DFT results

| crystal | symmetry | method | average volume per atom [Å3/atom] |
|---|---|---|---|
| CoNiGeSi | Pmn2_1 | PBEsol | 12 |